Task: estimate the DFT-HSE06 result for Hf2FeSi in No. 63 (remark: doubtful: it relaxed to a cell whose proportions differ from the given one's by over 8%).
Answer: net spin moment 0.3 μB/atom

Q: What does DFT (LDA) give for Cu2NiO2 in No. 15 (spins 90° spiral)?
A: The net spin moment is 0.0 μB/atom.

Task: estimate the DFT-HSE06 result for chromous sulfide (CrS) in No. 194 (-1.2% biaxial strain in the (0001) plane).
Answer: net spin moment 0.0 μB/atom

Q: What does DFT-HSE06 give for FePbTeO6 in No. 162?
A: The net spin moment is 0.2 μB/atom.

Task: estimate the DFT-PBEsol result for FeMn2Si2 in No. 71 (on the lattice of FeTi2Si2).
Answer: net spin moment 1.4 μB/atom

Q: What does DFT-PBEsol give for Pt6Mn5Al in No. 12 (remark: not the ground state)?
A: The net spin moment is 1.6 μB/atom.

Task: estimate the EV93 result for KMnVF6 in No. 149.
Answer: net spin moment 0.8 μB/atom

Q: What does DFT-PBEsol give for MnFe4Pd2Ni in No. 123 (+2.4% uniaxial strain along [100], other dimensions held)?
A: The net spin moment is 1.9 μB/atom.

Q: What does DFT-r2SCAN give for NiRhF6 in R-3 (on the lattice of GeRhF6)?
A: The net spin moment is 0.4 μB/atom.

Task: estimate the DFT-PBEsol result for HgFe in No. 123 (remark: not the ground state).
Answer: net spin moment 0.0 μB/atom

Task: estimate the DFT-HSE06 result for Fe2AuPdNi4 in No. 123.
Answer: net spin moment 1.3 μB/atom

Q: What does DFT-PBEsol give for Mo3VS8 in No. 187 (+1.5% biaxial strain in the (0001) plane, other dimensions held)?
A: The net spin moment is 0.1 μB/atom.

Q: What does DFT-r2SCAN give for Ru3Co2Rh3 in No. 25 (at 5 GPa)?
A: The net spin moment is 0.5 μB/atom.

Q: What does HISS give for La2Rh4FeBi3 in P-4m2 (remark: not the ground state)?
A: The net spin moment is 0.4 μB/atom.

Task: estimate the vdW-DF-C09 result for BaRuGeO6 in No. 149.
Answer: net spin moment 0.0 μB/atom

Q: What does WC give for HfFe4Pt in No. 216 (spins parallel)?
A: The net spin moment is 1.4 μB/atom.